First-principles data

- MgGeTeO6 (space group P312, no. 149): r2SCAN meta-GGA heat of formation -1.9 eV per atom